Computed values

Compound & Symmetry & Case & experiment & Method & Remark & Result \\
\hline
tetragonal Al3 In1 Ni4 & P4/mmm & - & - & OFR2 & - & electronic DOS in a window of about ±0.2 eV centered on the Fermi energy 0.422 states/eV per atom \\
tetragonal Ga1 Y2 & I4/mmm & - & - & DFT-HSE06 & - & Debye temperature from elastic wave velocities 293.0 K \\
orthorhombic As3 Mg2 Na4 Sb1 Zn2 & Fmm2 & - & - & DFT-r2SCAN & - & theoretical E_gap 0.80 eV \\
cubic Sr1 Y1 Zn2 & Fm3̄m & - & - & DFT (LDA) & - & heat of formation -0.19 eV/atom \\
monoclinic C2 Mo3 & C2/m & - & C2 Mo3 (complex hexagonal, P63/mmc): band gap = 0 eV (a metal, no gap) & DFT-HSE06 & - & theoretical E_gap 0.00 eV \\
stannite-type CuMn2InSe4 & I-42m & -1.5% biaxial strain in the (001) plane & - & DFT-HSE06 & - & total magnetic moment per atom 0.00 μ_B/atom \\
monoclinic Nb2 Pt1 Ta2 & Cm & +3.6% uniaxial strain along [010] & - & DFT-HSE06 & - & electronic DOS in a window of about ±0.2 eV centered on the Fermi energy 0.610 states/eV per atom; E(ε) − E(0) 11.54 meV atom⁻¹; uniaxial stress σ (positive in tension) 5.954 GPa \\
tetragonal Ir2 V1 Zn1 & P4/mmm & +2% biaxial strain in the (001) plane, other dimensions held & - & vdW-DF-C09 & - & electronic DOS in a window of about ±0.2 eV centered on the Fermi energy 0.788 states/eV per atom; mean magnitude of the group velocity on the Fermi surface 4.659 10⁵ m/s \\
monoclinic Ge1 Se2 Sn1 & Cm & - & - & DFT-HSE06 & doubtful: it includes the strain energy of another functional's geometry & mixing energy relative to GeSe and SnSe in the I4/m structure 8.077 meV atom⁻¹ \\
Cu2HgPbS4 & I-42m & at 3 GPa & - & r2SCAN+SOC & - & electronic DOS in a window of about ±0.2 eV centered on the Fermi energy 0.182 states/eV per atom \\
rhombohedral Ge1 S3 Sb1 & R3m & - & - & rVV10 & - & mass per unit volume 4.246 g/cm^3; average distance from each atom to its closest neighbor 2.653 Å; a 3.821 Å; cell length c 26.97 Å; mean radius of the first coordination shell around the sulfur site 2.733 Å \\
MgCdS2 & P3m1 & -2% uniaxial strain along [1-100] & - & DFT-PBEsol & - & lowest ω_opt(Γ) (< 0 if imaginary) 58.37 cm⁻¹ \\